r²SCAN gives Ir on Si's site in RuSi (Pm-3m) a q_Bader(Ir) of -0.44 e, a local magnetic moment on Ir of 0 Bohr magnetons, a V_rel of 4.6 Å^3, a closest Ir-Ru contact of 2.59 Å and a closest Ir-Si contact of 2.89 Å.
r²SCAN predicts that an extra Ir atom in amorphous silicon oxycarbide with 9% C and no H (charge +1, mean over cells) (remark: the glass is a bond-switching model) has an Ir Bader charge, transition-state configuration of migration of 0.18 e, a total magnetic moment at the transition state of migration of 0.0 Bohr magnetons, a nearest-neighbour distance of Ir at the migration saddle point of 2.00 Å and a network deformation energy of the glass in the activated state of the diffusion hop of 4.11 eV.
r²SCAN predicts that amorphous La2O3 with one added Ir atom (defect charge +1, energetically preferred site of each cell, arithmetic mean over cells) (remark: a learned potential made the glass) has a QTAIM charge of Ir of 0.36 e and a total spin magnetic moment of 0.7 Bohr magnetons.
r²SCAN predicts that amorphous GeSe with one added Ir atom (defect charge 0, energetically preferred site of each cell, arithmetic mean over cells) (remark: a learned potential made the glass; charge or spin leaves the guest in some cells; an electronic state is unsure) has a QTAIM charge of Ir of -0.43 e and a total spin magnetic moment of 1 Bohr magnetons.